DFT results

With PBEsol on HSE06 geometries, we obtain for Fe on Ga's site next to In on Ga's site in beta-Ga2O3 (space group C2/m) (charge 0, spin 5/2, on the Ga site with 6 O at a mean 2.00 Å and the Ga site with 6 O at a mean 2.00 Å, about C1 symmetry, nucleus: Ga with 4 O at 1.82 to 1.85 Å, 3.35 Å from the atom with the most spin) a quadrupole coupling eQVzz/h of ⁶⁹Ga of 12.7 MHz and a net spin on the atom (in its Voronoi cell) of 0.011 electrons. With PBEsol on HSE06 geometries, we obtain for the (Mn$_{Ga}$–Sc$_{Ga}$) defect complex in wurtzite gallium mononitride (space group P6$_3$mc, no. 186) (charge +1, spin 3/2, about Cs symmetry, nucleus: Ga with 4 N at 1.93 to 2.01 Å, 3.15 Å from the atom with the most spin, mean of 2 alike) a quadrupole coupling eQVzz/h of ⁶⁹Ga of 20.3 MHz and a net spin on the atom (in its Voronoi cell) of 0.009 electrons.